Computed values

ωB97X-D3(BJ) gives the transition state of the gas-phase ligand exchange NbI5 + SiH2Cl2 → NbHI4 + SiHCl2I (singlet path) a d(Nb–I) of the breaking bond of 2.88 Å, a Mayer bond index of the breaking Nb···I bond of 0.68, a d(Si–H) of the breaking bond of 1.65 Å, a Mayer bond index of the breaking Si···H bond of 0.37, an incipient Nb–H bond distance of 1.80 Å and a Nb–H Mayer bond order (forming bond) of 0.48.